DFT results

HSE06 hybrid DFT predicts that Ga substituting for Zn in Ba2CuZnO4 [P4/mmm] (1 in 4) (remark: doubtful) has an energy of substitution of 0.47 eV. r2SCAN+D3(BJ) gives substitutional silver on the cadmium site (site 2 of 2) in AcCd2BiO6 [R3] (1 in every 6 substituted) an energy of substitution of 2.99 eV. rVV10 gives substitutional yttrium on the hafnium site in HfZr3STe7 [P3m1] (1 in every 4 substituted) an energy of substitution of -0.88 eV. r2SCAN meta-GGA gives substitutional gold on the silver site in RbK2Ag3Sb2 [R-3m] (1 in every 12 substituted) an energy of substitution of -0.39 eV.